DFT results

Q: What does r2SCAN+U give for Y6Cu11O24 in P-1?
A: The K0 is 155 GPa.

Q: What does DFT-r2SCAN give for Ag2 Ca1 Zn3 in P6/mmm, #191?
A: The K0 is 76 GPa.

Q: What does DFT-r2SCAN give for Al8 O14 Si1 in Cm, #8?
A: The K0 is 184 GPa.

Task: estimate the DFT-r2SCAN result for ScRh6Ge4 in P-6m2.
Answer: K0 201 GPa

Task: estimate the r2SCAN+rVV10 result for As4 Ga2 Hg1 In2 S1 in R3m, #160.
Answer: K0 64 GPa

Task: estimate the r2SCAN+rVV10 result for Li4Ba3Bi4 in Immm.
Answer: K0 32 GPa

Q: What does r2SCAN+rVV10 give for As2 O1 Se2 in P-1, #2?
A: The K0 is 20 GPa.

Task: estimate the DFT-r2SCAN result for La2 O5 Si1 in P2_1/c, #14.
Answer: K0 101 GPa

Q: What does DFT-r2SCAN give for Ti5Sn3 in P63/mcm?
A: The K0 is 114 GPa.

Q: What does DFT-r2SCAN give for AcP in Fm-3m?
A: The K0 is 70 GPa.

Task: estimate the DFT-r2SCAN result for Sc2ZnN in P63/mmc.
Answer: K0 106 GPa

Q: What does r2SCAN+U give for Ba4 Mn3 O10 in Cmce, #64?
A: The K0 is 111 GPa.

Q: What does DFT-r2SCAN give for Ag1 P1 Pd5 in P4/mmm, #123?
A: The K0 is 165 GPa.

Task: estimate the DFT-r2SCAN result for AlB2-type CaGa2.
Answer: K0 50 GPa

Task: estimate the DFT-r2SCAN result for Fe6Ga2Al in P-3m1.
Answer: K0 145 GPa

Q: What does DFT-r2SCAN give for Cr1 Ni6 Sn1 in P4/mmm, #123?
A: The K0 is 191 GPa.

Q: What does r2SCAN+rVV10 give for Ge1 Hf1 in Pnma, #62?
A: The K0 is 142 GPa.

Task: estimate the r2SCAN+rVV10 result for Mg1 Ni2 Sn1 in Fm-3m, #225.
Answer: K0 134 GPa

Q: What does DFT-r2SCAN give for Al1 Hf1 Mo1 in Amm2, #38?
A: The K0 is 159 GPa.

Q: What does DFT-r2SCAN give for YCoSb2 in P4/nmm?
A: The K0 is 78 GPa.

Q: What does r2SCAN+rVV10 give for CdSiP2 chalcopyrite?
A: The K0 is 86 GPa.
As measured, CdSiP2 (I-42d) has a bulk modulus of 97 GPa (chalcopyrite).

Task: estimate the r2SCAN+rVV10 result for Bi1 O6 P1 Zn2 in Pnma, #62.
Answer: K0 118 GPa

Task: estimate the r2SCAN+rVV10 result for Ba1 O5 Sr4 in C2/m, #12.
Answer: K0 91 GPa

Q: What does r2SCAN+U give for As1 Cu1 O4 Pb1 in P-1, #2?
A: The K0 is 31 GPa.